Computed values

Formula; Case; Method; Remark; Result
OH-terminated amorphous Al2O3 (7.2 OH nm⁻²); "surface O atom (bonded to H and 2 Al; donating an H bond to O; 2.5 Å below the adsorbate-free surface's top heavy atom) beside reacted SiHCl3 (split into Cl2H2OSi (with OH from the slab, with no bond to the surface) and Cl (on Al)), surface coverage 0.90 nm⁻²"; r2SCAN ΔSCF on r2SCAN+rVV10 geometries; "its lab check passed, but had no case like this; one small patch, and a learned potential made the glass; the surface is metastable, as it has a lower form; other products may be lower"; "oxygen 1s ionisation energy referred to the adsorbate-free surface's vacuum level after calibration against a single measured line 537.79 eV; ΔEB(O 1s) relative to the substrate line 1.76 eV; O 1s XPS shift due to initial-state effects, measured from the substrate's own peak 1.19 eV; relaxation contribution to the O 1s chemical shift with respect to the substrate peak 0.57 eV"
180° domain wall on the (010) plane of Pca2_1 HfO2; tetragonal pattern retained, half-cell shift of the polar layers, εa = 0% and εb = +3% normal to the polar axis; r2SCAN+rVV10; not checked against measurements; "DW energy 344.3 mJ/m²; barrier to translate the whole wall by one step with each O remaining in its original cation tetrahedron 49.8 mJ/m²; field needed for barrier-free propagation of the wall as a whole at T = 0 K (oxygen stays in the same cation tetrahedron) 3.5 MV/cm; polarization jump across the domain wall, O kept within its cation tetrahedron 99.9 μC/cm²; interfacial expansion normal to the DW 6 pm"
gaseous propionic acid (EtCOOH); O atom (bonded to H and C), gas phase, single molecule; r2SCAN on r2SCAN+rVV10 geometries; -; "Bader charge on O in the ground state -1.21 e; QTAIM charge of O in the presence of the core hole, including the hole's charge -0.71 e"
bare C54-phase TiSi2(001); reaction Mo(C6H6)2 → C12H11Mo* + H* (by C-H scission), surface cell area 1.57 nm², p = 10 Pa; transition-state theory on r2SCAN+rVV10; "this method missed its lab check on sticking probabilities; a lower, reacted state exists; a structure isn't fully relaxed; the saddle may be that of another motion; the slab has a lower form"; log10 γ (γ = reaction probability per collision) at 250 °C -9.9